Computed values

gaseous Co(C2Me2)(CO)2(NO), name: (2-butyne)dicarbonyl(nitrosyl)cobalt / B2GP-PLYP-D3(BJ)//ωB97X-D3(BJ) (remark: not checked against measurements; the double hybrid and the other functionals disagree; an electronic state is unsure) / E(neutral) − E(anion) at the anion's equilibrium geometry: 2.19 eV